Calculated properties

1. tetragonal BaCaSn2O6 (P4/mmm): PBE (remark: doubtful: it includes the strain energy of another functional's geometry) E_f -2.0 eV/atom
2. tetragonal AgCuSn (I4/mmm): LDA (remark: doubtful: it includes the strain energy of another functional's geometry) E_f 0.1 eV/atom
3. SnGeSe2 (P4/mmm): LDA E_f -0.3 eV/atom
4. monoclinic ordered Cs0.5Rb0.5I4 (Pc): PBE E_f -0.8 eV/atom
5. rhombohedral HgAsSe2 (R-3m): PBE E_f 0.0 eV/atom
6. monoclinic LiVS2 (C2/m): PBE (remark: doubtful: it includes the strain energy of another functional's geometry) E_f -1.2 eV/atom
7. SnBi2Se4 (Cmme): PET-MAD-S 1.6 (machine-learned potential) E_f -0.3 eV/atom
8. rhombohedral PbSrF4 (R-3m): PBEsol E_f -3.2 eV/atom